{"formula": "H segregated at the Σ5 (310)[001] symmetric tilt grain boundary in fcc Ir", "case": "one solute atom per 0.94 nm²", "xc": "RPBE", "remark": "the same calculation in r2SCAN missed its lab check", "solute trapping energy at the most stable trap site relative to an interstitial site in bulk Ir, negative if trapped [eV]": -0.73}